Simulation summary

* the gas-phase reaction Ti(NEt2)(OMe)3 → Ti(OMe)3 + NEt2: a collision-limit estimate on ωB97M-V//PBE0-D3(BJ) (remark: not checked against measurements; unsure, as CCSD(T) disagrees) log10 of an upper bound on the high-pressure rate constant in s⁻¹ (200 °C) -9.9, log10 of an upper bound on the high-pressure rate constant in s⁻¹ (300 °C) -4.6, log10 of an upper bound on the high-pressure rate constant in s⁻¹ (400 °C) -0.9